Calculated properties

At the ωB97M-V/C-PCM//B3LYP-D4 level, the aqueous cleavage of the Hf-O bond of HfF3-OSi(OH)3 (a cluster model of a silicate of Hf) by H2O2 (keeping its O-O bond) (3 further explicit waters, etchant at 1 mol/L, a path on which the metal first binds the new group) (remark: this method missed its lab check; the change with temperature is unreliable; the metal has fewer neighbors than in many solids, so may react far more easily than its film; the metal may hold too few waters; ωB97M-V's barriers on metals are below measured ones; forms with a further bridge, which can be much lower, were left out) shows a lg(k/s⁻¹) per bond from Eyring theory at 80 °C and c(etchant) = 1 mol/L of 1.8.
At the r2SCAN-D4/SMD//B3LYP-D4 level, the aqueous oxidation of the Ge-H bond of GeH(GeH3)2-H (a cluster model of germanium) by HO2⁻ (3 further explicit waters, etchant at 1 mol/L, one-step oxidation) (remark: this method missed its lab check; the change with temperature is unreliable; B3LYP-D4 and ωB97M-V disagree, so the saddle may be misplaced; ωB97M-V's barriers for Ge and SiGe are far above those from measured etch rates) shows a lg(k/s⁻¹) per bond from Eyring theory at 80 °C and c(etchant) = 1 mol/L of 0.6.
At the ωB97M-V/C-PCM//B3LYP-D4 level, the splitting of the Si–Si bond of the SiGe model cluster SiH(GeH<sub>3</sub>)(SiH<sub>3</sub>)-SiH<sub>3</sub> in water with HF<sub>2</sub>⁻ as the etching species (associative pathway, 3 additional explicit waters, etchant concentration 1 mol/L) (remark: this method missed its lab check; the change with temperature is unreliable) shows a lg(k/s⁻¹) per bond from Eyring theory at 80 °C and c(etchant) = 1 mol/L of -7.2.
At the r2SCAN-D4/SMD//B3LYP-D4 level, the aqueous cleavage of the Si-Ge bond of SiH2(OH)-Ge(SiH3)3 (a cluster model of SiGe) by F⁻ (3 further explicit waters, etchant at 1 mol/L, associative path) (remark: this method missed its lab check; the change with temperature is unreliable; ωB97M-V's barriers for Ge and SiGe are far above those from measured etch rates) shows a lg(k/s⁻¹) per bond from Eyring theory at 80 °C and c(etchant) = 1 mol/L of 5.0.
According to LC-ωPBE-D3(BJ)/SMD//B3LYP-D4, the aqueous cleavage of the Si-O bond of Si((CH2)3NH2)(OH)2-OSiH3 (a cluster model of a low-k film or a silane's monolayer) by HF with H3O⁺ (3 further explicit waters, etchant at 1 mol/L, its parts already together, associative path) (remark: this method missed its lab check; the change with temperature is unreliable) has a log10 of the pseudo-first-order Eyring rate constant per bond in s⁻¹ at 80 °C and 1 mol/L preassociated etchant of 5.9.
At the ωB97M-V/C-PCM//B3LYP-D4 level, Si-N bond breaking in silicon nitride (modeled by the cluster SiF<sub>3</sub>-N(SiH<sub>3</sub>)<sub>2</sub>) by an aqueous etchant of HF plus H<sub>3</sub>PO<sub>4</sub> (3 more waters included explicitly, 1 mol dm⁻³ etchant with its components already associated, proceeds associatively) (remark: this method missed its lab check; the change with temperature is unreliable; ωB97M-V's Si-N barriers are far below those from measured etch rates) shows a log10 of the pseudo-first-order Eyring rate constant per bond in s⁻¹ at 80 °C and 1 mol/L preassociated etchant of 4.8 and a log10 of the pseudo-first-order Eyring rate constant per bond in s⁻¹ at 160 °C and 1 mol/L preassociated etchant of 4.3.
At the r2SCAN-D4/SMD//B3LYP-D4 level, the aqueous cleavage of the Sn-O bond of Sn(OH)3-OIn(OH)2(H2O) (a cluster model of an oxide of In, Ga, Zn or Sn, such as IGZO or ITO) by F⁻ (pathway with the entering group first bound to the metal, at 1 M etchant with 3 more explicit waters) (remark: this method missed its lab check; the change with temperature is unreliable; the metal has fewer neighbors than in many solids, so may react far more easily than its film; the metal may hold too few waters; ωB97M-V's barriers on metals are below measured ones; forms with a further bridge, which can be much lower, were left out) shows a lg(k/s⁻¹) per bond from Eyring theory at 80 °C and c(etchant) = 1 mol/L of 6.4.
At the ωB97M-V/C-PCM//B3LYP-D4 level, the Si–N bond-breaking reaction of Si(OH)<sub>3</sub>-N(SiH<sub>3</sub>)<sub>2</sub> (a cluster representing silicon nitride) with F⁻ and NH<sub>4</sub>⁺ in water (3 more waters included explicitly, 1 mol dm⁻³ etchant with its components already associated, proceeds associatively) (remark: this method missed its lab check; the change with temperature is unreliable; ωB97M-V's Si-N barriers are far below those from measured etch rates) shows a log10 of the pseudo-first-order Eyring rate constant per bond in s⁻¹ at 80 °C and 1 mol/L preassociated etchant of 3.2.
According to LC-ωPBE-D3(BJ)/SMD//B3LYP-D4, the splitting of the germanium–hydrogen bond of Ge(SiH<sub>3</sub>)(OH)<sub>2</sub>–H (a cluster mimicking SiGe) by solvent water (extra explicit H2O: 3, medium: pure water, mechanism: associative) (remark: this method missed its lab check; the change with temperature is unreliable; ωB97M-V's barriers for Ge and SiGe are far above those from measured etch rates) has a log10 of the reaction rate per bond in 1/s from the Eyring equation for pure water at 80 °C of -10.0 and a log10 of the reaction rate per bond in 1/s from the Eyring equation for pure water at 160 °C of -7.3.
According to r2SCAN-D4/SMD//B3LYP-D4, the aqueous oxidation of the Si-C bond of Si(OH)3-CH2SiH3 (a cluster model of SiC or SiCO) by H2SO5 (3 further explicit waters, etchant at 1 mol/L, its parts already together, multistep oxidation) (remark: this method missed its lab check; the change with temperature is unreliable) has a log10 of the pseudo-first-order Eyring rate constant per bond in s⁻¹ at 80 °C and 1 mol/L preassociated etchant of -2.1 and a log10 of the pseudo-first-order Eyring rate constant per bond in s⁻¹ at 130 °C and 1 mol/L preassociated etchant of -1.5.
At the ωB97M-V/C-PCM//B3LYP-D4 level, wet-chemical Si-H bond oxidation by aqueous H<sub>2</sub>O<sub>2</sub> in a Si(SiH<sub>3</sub>)<sub>3</sub>-H cluster representing silicon (3 extra explicit H2O, [etchant] = 1 M, multistep oxidation pathway) (remark: this method missed its lab check; the change with temperature is unreliable) shows a lg(k/s⁻¹) per bond from Eyring theory at 80 °C and c(etchant) = 1 mol/L of -11.5.
At the ωB97M-V/C-PCM//B3LYP-D4 level, the aqueous cleavage of the Si-O bond of Si(OH)2-O in the ring Si(OH)2O(Si(OH)2O)2 (a cluster model of strained SiO2) by H3PO4 (3 further explicit waters, etchant at 1 mol/L, associative path) (remark: this method missed its lab check; the change with temperature is unreliable) shows a lg(k/s⁻¹) per bond from Eyring theory at 80 °C and c(etchant) = 1 mol/L of -0.4 and a lg(k/s⁻¹) per bond from Eyring theory at 160 °C and c(etchant) = 1 mol/L of -0.3.